r²SCAN predicts that the (100) surface of Co2Ni3Al2 (space group C2/m) (3.7 Å film) has a density of states within about 0.2 eV of the Fermi energy of 0.857 states/eV per atom, a spin polarization near the Fermi level of -51.15 % and a maximum local spin moment of 1.780 μ_B.

v2-sregTM gives a (100)-oriented surface of ScGeTe (space group No. 129) (17.2 Å thick film) a density of states within about 0.2 eV of the Fermi energy of 0.471 states/eV per atom.

r²SCAN gives Ga₂Rh₂Sr (space group No. 129) a density of states within about 0.2 eV of the Fermi energy of 0.402 states/eV per atom.

HSEsol predicts that the (110) surface of LiMoOsAl (space group F-43m) (6.4 Å film) has a density of states within about 0.2 eV of the Fermi energy of 0.574 states/eV per atom.

HSE06 predicts that the (110) surface of NbAlC (space group P4/nmm) (8.9 Å film) has a density of states within about 0.2 eV of the Fermi energy of 0.419 states/eV per atom.

HSE06 gives a (110)-oriented surface of AgIrZrSc (space group No. 216) (7.0 Å thick film) a density of states within about 0.2 eV of the Fermi energy of 0.576 states/eV per atom.

r²SCAN gives the (100) surface of SrCo2GeP (space group I4mm) (3.8 Å film) a density of states within about 0.2 eV of the Fermi energy of 0.702 states/eV per atom.

HISS predicts that a (110)-oriented surface of Sn₅AuP₄ (space group No. 139) (11.1 Å thick film) has a density of states within about 0.2 eV of the Fermi energy of 0.321 states/eV per atom.

LDA gives TiFeCoGa (space group F-43m) a density of states within about 0.2 eV of the Fermi energy of 0.210 states/eV per atom and an average vF of 2.327 10⁵ m/s.

GGA-PBEsol gives the (10-10) surface of LuRe2 (space group P63/mmc) (4.6 Å film) a density of states within about 0.2 eV of the Fermi energy of 0.975 states/eV per atom.

HSEsol gives In₂Ir₂Sr (space group No. 129) a density of states within about 0.2 eV of the Fermi energy of 0.335 states/eV per atom.

r²SCAN gives a (001)-oriented surface of Al₄FeLa (space group No. 51) (20.7 Å thick film) a density of states within about 0.2 eV of the Fermi energy of 0.610 states/eV per atom.

rVV10 predicts that an atomically thin sheet of Pt₃SSe₂Te₃ (space group No. 8) (N = 2 layers) has a density of states within about 0.2 eV of the Fermi energy of 0.293 states/eV per atom.

GGA-PBEsol gives Rh2Ni (space group P-3m1) a density of states within about 0.2 eV of the Fermi energy of 1.553 states/eV per atom, a spin polarization near the Fermi level of -21.84 %, a shear modulus (VRH average) of 144.2 GPa, a Young's modulus (Voigt–Reuss–Hill average) of 366.3 GPa, an elastic stiffness coefficient c11 of 492.6 GPa and an elastic stiffness coefficient c12 of 176.9 GPa.

HSE12s predicts that Co₃PdSiGe₃ (space group No. 8) has a density of states within about 0.2 eV of the Fermi energy of 0.222 states/eV per atom.

r²SCAN predicts that a (001)-oriented surface of Sn₄Au₂Ni (space group No. 12) (17.3 Å thick film) has a density of states within about 0.2 eV of the Fermi energy of 0.398 states/eV per atom.

r²SCAN predicts that a (100)-oriented surface of Mo₂Ti₂N₃ (space group No. 139) (10.5 Å thick film) has a density of states within about 0.2 eV of the Fermi energy of 0.498 states/eV per atom.

LDA predicts that a (110) surface slab of GaZn₂Y₃ (ca. 8 Å thick, outermost gallium exchanged for aluminum) has a density of states within about 0.2 eV of the Fermi energy of 0.802 states/eV per atom.

r²SCAN predicts that YCaSeS (space group No. 160) has a density of states within about 0.2 eV of the Fermi energy of 0.349 states/eV per atom and an average vF of 6.287 10⁵ m/s.

GGA-PBEsol predicts that the (111) surface of V (space group Im-3m) (16.2 Å film) has a density of states within about 0.2 eV of the Fermi energy of 1.638 states/eV per atom.

GGA-PBEsol predicts that a (010)-oriented surface of MoUC₂ (space group No. 62) (7.9 Å thick film) has a density of states within about 0.2 eV of the Fermi energy of 1.434 states/eV per atom.

r²SCAN predicts that a (100)-oriented surface of Cu₃Ni₄ (space group No. 139) (3.7 Å thick film) has a density of states within about 0.2 eV of the Fermi energy of 0.691 states/eV per atom, a spin polarization near the Fermi level of -55.44 % and a maximum local spin moment of 0.893 μ_B.

GGA-PBEsol predicts that the (100) surface of Ni2AuGa (space group Pmma) (8.9 Å film) has a density of states within about 0.2 eV of the Fermi energy of 0.621 states/eV per atom.

BEEF-vdW predicts that a (112̄0)-oriented surface of PtCoGe₄ (space group No. 166) (8.1 Å thick film) has a density of states within about 0.2 eV of the Fermi energy of 0.555 states/eV per atom.

GGA-PBEsol predicts that a (010)-oriented surface of Fe₃Cr₅ (space group No. 65) (3.9 Å thick film) (remark: doubtful: the cells may be in different spin or electronic states, so their differences needn't come from the stated change) has a density of states within about 0.2 eV of the Fermi energy of 1.183 states/eV per atom, a spin polarization near the Fermi level of -14.71 % and a maximum local spin moment of 2.547 μ_B.

mBEEF gives a (0001)-oriented surface of Ag₃Te (space group No. 194) (7.1 Å thick film) a density of states within about 0.2 eV of the Fermi energy of 0.280 states/eV per atom.

AM05 gives the (100) surface of LaPd5Ag2 (space group I4/mmm) (4.2 Å film) a density of states within about 0.2 eV of the Fermi energy of 0.370 states/eV per atom.

HSE12s gives a (100) surface slab of NbTi₂C (roughly 10 angstroms thick, using the ordered phase's crystallographic axes) a density of states within about 0.2 eV of the Fermi energy of 0.785 states/eV per atom.

GGA-PBEsol predicts that a (001)-oriented surface of Pt₄Ru₅ (space group No. 139) (3.8 Å thick film) has a density of states within about 0.2 eV of the Fermi energy of 1.257 states/eV per atom.

optB88-vdW predicts that a (101̄0)-oriented surface of PdCa₃Ba (space group No. 194) (21.1 Å thick film) (remark: doubtful) has a density of states within about 0.2 eV of the Fermi energy of 0.842 states/eV per atom.

LDA gives Ni₃Pt₂Co (space group No. 8) a density of states within about 0.2 eV of the Fermi energy of 1.385 states/eV per atom, a spin polarization near the Fermi level of -69.02 % and a maximum local spin moment of 1.822 μ_B.

LDA gives the (100) surface of BaAu2GaGe (space group P4/nmm) (4.6 Å film) (remark: doubtful) a density of states within about 0.2 eV of the Fermi energy of 0.462 states/eV per atom.